Calculated properties

CuZn3InS5 in P1, triclinic / DFT (r2SCAN) (remark: signs depend on the cell's orientation) / piezoelectric strain coefficient (d31): 0.0 pC/N / piezoelectric strain coefficient (d32): 0.1 pC/N / piezoelectric strain coefficient (d33): -0.1 pC/N / piezoelectric strain coefficient (d34): 0.1 pC/N / piezoelectric strain coefficient (d35): -4.4 pC/N / piezoelectric strain coefficient (d36): 0.0 pC/N
La2YB10O19 in C2, monoclinic / DFT-PBEsol / largest shear thickness coupling k2: 0.9 % / largest clamped film e31f: 0.20 C/m² / largest harvesting figure: 0.47 GPa
SrCuCr2O8 in P-1, triclinic / DFT (r2SCAN) / rms displacement along one axis at 298 K (Sr): 0.138 Å / rms displacement along one axis at 298 K (Cu): 0.098 Å / rms displacement along one axis at 298 K (Cr): 0.086 Å / rms displacement along one axis at 298 K (O): 0.115 Å
cubic CsCdCl3, negative charge carriers (e⁻) / r2SCAN+SOC / Seebeck coefficient at 900 K (doping 1e+18 per cm³): -471 μV/K / Seebeck coefficient at 900 K (doping 1e+19 per cm³): -277 μV/K / Seebeck coefficient at 900 K (doping 1e+20 per cm³): -110 μV/K
Y3Pd2AgIn3 in P-62m, hexagonal / DFT (r2SCAN) / phonon-limited resistivity at 300 K: 36.0 μΩ cm
InGaAlSb3 in Imm2, orthorhombic, p-type transport / r2SCAN+SOC (remark: The undoped crystal's own electrons and holes change the coefficient by 10 μV/K or more up to 10¹⁸ per cm³ at 600 K and up to 10¹⁹ at 900 K, and the second set's often at heavier doping and lower temperature too. Those values, of which some even have their sign reversed, hang on the gap, and on giving electrons and holes the same relaxation time. r2SCAN usually makes a gap too narrow. HSE06 gives these bands a gap of 0.72 eV) / Seebeck coefficient at 600 K (doping 1e+18 per cm³): 471 μV/K / Seebeck coefficient at 600 K (doping 1e+19 per cm³): 305 μV/K / Seebeck coefficient at 600 K (doping 1e+20 per cm³): 142 μV/K
Sr5(AsO4)3F apatite / DFT (r2SCAN) / highest mode slope: 5.5 cm-1/GPa / highest mode Gruneisen parameter: 0.47 / least Gruneisen parameter of modes from 50 cm-1: -3.1 / bulk modulus: 75 GPa
BaTm2ZnO5 in Pnma, orthorhombic, at T = 600 K / DFT (r2SCAN) / frequency below which heat is carried in 100 nm grains (50%): 58 cm-1 / frequency below which heat is carried in 100 nm grains (90%): 221 cm-1